DFT results

Calculations on BiSe (Cmcm) with r2SCAN+D4 yield a magnetic moment of 0.00 Bohr magnetons per atom.
With DFT (r2SCAN), we obtain for SrLaO2(O2) (Cm) a G of 27 GPa and a Young's modulus of 71 GPa.
Calculations on the (001) surface of Zn2InNbN4 (I-42m) with r2SCAN+rVV10 yield an ionisation energy of 5.00 eV.
With r2SCAN+rVV10, we obtain for the (0001) surface of 1T-TiTe2 (P-3m1) a surface energy σ of 0.19 J m⁻².